First-principles data

Compound, Space group, Theory, Calculated E_g^dir − E_g (DD-RSH-CAM) [eV]
K3BiBr6, "R3, No. 146", DD-RSH-CAM with spin-orbit coupling, 0.07
Rb2PbCl6, "Fm-3m, No. 225", DD-RSH-CAM with spin-orbit coupling, 0.00